Calculated properties

When NaCeSeS (R3m) is calculated with r2SCAN+rVV10, the opposite-spin valence band edge below the VBM is 1.79 eV and the energy of the other spin channel's band edge above the conduction band minimum is 0.20 eV.

We ran r2SCAN+U on Eu2MnSi2O7 (P-421m) and found that its opposite-spin valence band edge below the VBM is 2.93 eV and its energy of the other spin channel's band edge above the conduction band minimum is 0.06 eV.

When CsK₂PtO₂ (No. 58) is calculated with r2SCAN+rVV10, the opposite-spin valence band edge below the VBM is 0.26 eV and the energy of the other spin channel's band edge above the conduction band minimum is 1.19 eV.

We ran r2SCAN+U on LaMnCrO₆ (No. 163) and found that its opposite-spin valence band edge below the VBM is 0.85 eV and its energy of the other spin channel's band edge above the conduction band minimum is 1.29 eV.

When ZnVO₃ (No. 2) is calculated with r2SCAN+U, the opposite-spin valence band edge below the VBM is 1.87 eV and the energy of the other spin channel's band edge above the conduction band minimum is 0.62 eV.

When C₁₂H₃₂Br₂CuO₁₀ (No. 2) is calculated with r2SCAN+rVV10, the opposite-spin valence band edge below the VBM is 0.39 eV and the energy of the other spin channel's band edge above the conduction band minimum is 3.58 eV.

When In₂CrPuO₈ (No. 65) is calculated with r2SCAN+U, the opposite-spin valence band edge below the VBM is 0.92 eV and the energy of the other spin channel's band edge above the conduction band minimum is 1.25 eV.

We ran DFT (r2SCAN) on HgFe(SCN)4 (I-4) and found that its opposite-spin valence band edge below the VBM is 1.46 eV and its energy of the other spin channel's band edge above the conduction band minimum is 0.67 eV.

We ran r2SCAN+rVV10 on C₃₂H₂₂CuN₈O₄S₄ (No. 1) and found that its opposite-spin valence band edge below the VBM is 0.23 eV and its energy of the other spin channel's band edge above the conduction band minimum is 0.10 eV.

We ran r2SCAN+rVV10 on C₁₂H₁₂Cl₂CuN₄O₁₀ (No. 2) and found that its opposite-spin valence band edge below the VBM is 0.46 eV and its energy of the other spin channel's band edge above the conduction band minimum is 0.48 eV.

When Cs₃MnCl₇ (No. 127) is calculated with r2SCAN+U+rVV10, the opposite-spin valence band edge below the VBM is 0.01 eV and the energy of the other spin channel's band edge above the conduction band minimum is 1.69 eV.

When Eu₂Re₆S₁₁ (No. 167) is calculated with DFT (r2SCAN), the opposite-spin valence band edge below the VBM is 0.83 eV and the energy of the other spin channel's band edge above the conduction band minimum is 0.06 eV.